Calculated properties

bare β-Ga2O3(010), surface Ga atom (bonded to H and 3 O; 0.1 Å above the adsorbate-free surface's top heavy atom) beside the adsorbed product of the step H2 → H* + H* (H2 dissociates at a bond to H), coverage 0.73 per nm²; HSE06 ΔSCF on r²SCAN+rVV10 geometries (remark: its lab check passed, but had no case like this; the surface is metastable, as it has a lower form; its calibration, in a metal, may not carry over; the product may have lower forms); Ga 2p3/2 core-level binding energy (CLBE, from the surface's pre-adsorption vacuum level, aligned to one measured peak) 1123.23 eV
bare (10-10) face of GaN, surface Ga atom (bonded to 3 N, and to Cl of the adsorbate; 0.2 Å below the adsorbate-free surface's top heavy atom) beside intact adsorbed Cl2, surface coverage 1.01 nm⁻²; r²SCAN ΔSCF on r²SCAN+rVV10 geometries (remark: its lab check passed, but had no case like this; its calibration, in a metal, may not carry over; at best metastable, as a reacted form is lower); Ga 2p3/2 core-level binding energy (CLBE, from the surface's pre-adsorption vacuum level, aligned to one measured peak) 1122.24 eV
SiO2(101) (α-cristobalite, single SiOH: 4.9 nm⁻²), Ga atom (in C4H10GaO3; bonded to O and C, and to 2 O of the surface) of the adsorbed product of the step O-GaEt2* + O3 → O-GaEt(OOOEt)* (earlier: GaEt3 binds at O-H and loses Et as C2H6), surface coverage 0.61 nm⁻²; HSE06 ΔSCF on r²SCAN+rVV10 geometries (remark: its lab check passed, but had no case like this; its calibration, in a metal, may not carry over; the product may have lower forms); Ga 2p3/2 core-level binding energy (CLBE, from the surface's pre-adsorption vacuum level, aligned to one measured peak) 1123.47 eV